First-principles data

hybrid DFT (HSE06) predicts that La4Au2Zn5Ag in Fmm2 (remark: doubtful: the cell and its end members may not have kept one structure) has a ΔE$_{mix}$ vs. Pmm2 La$_2$AuAg$_3$ and Pmm2 La$_2$AuZn$_3$ of -6.237 meV per atom.

hybrid DFT (HSE06) gives monoclinic La$_2$AuZnAg$_2$ intermetallic in Cm (remark: doubtful: the cell and its end members may not have kept one structure) a ΔE$_{mix}$ vs. Pmm2 La$_2$AuAg$_3$ and Pmm2 La$_2$AuZn$_3$ of -9.961 meV per atom.